Within DFT (r2SCAN), Mn substituting for Al at the Σ5 (310)[001] symmetric tilt grain boundary in NiAl with the CsCl structure (solute at its minimum-energy site, area per solute 0.78 nm²) is found to have a distance from the Mn solute to the nearest Ni atom of 2.64 Å, a distance from the Mn solute to the nearest Al atom of 2.85 Å, a Hirshfeld-projected local moment on the Mn impurity atom of 3.92 Bohr magnetons and a Voronoi cell volume of the Mn solute of 14.2 Å3.
Within DFT (r2SCAN), NiSi (MnP-type), (011) twin boundary, Mn on Si site (solute at its minimum-energy site, area per solute 0.66 nm²) is found to have a distance from the Mn solute to the nearest Ni atom of 2.43 Å, a distance from the Mn solute to the nearest Si atom of 2.65 Å, a net atomic charge of the Mn solute (Bader) of 0.80 e, a Hirshfeld-projected local moment on the Mn impurity atom of 3.96 Bohr magnetons and a Voronoi cell volume of the Mn solute of 13.8 Å3.